With PBEsol, we obtain for the (10-10) surface of 2H-CuAlO2 in P63/mmc (12.3 Å film) an electron affinity (EA) of 3.40 eV. Calculations on Sr3Cu2Ge3 in No. 63 with r2SCAN yield a lattice constant a of 4.263 Å, a b-axis lattice constant of 11.53 Å and a cell parameter along the c axis of 16.02 Å. Calculations on the (100) surface of CuFeSb in No. 129 (7.7 Å thin film) with PET-OMat-S (machine-learned potential) yield a surface formation energy of 1.01 J m⁻². With WC, we obtain for LuAlTa2O8 in No. 3 (remark: doubtful: it includes the strain energy of another functional's geometry) a ΔE_mix vs. P2/c LuTaO4 and P2/c AlTaO4 of 48.75 meV atom⁻¹.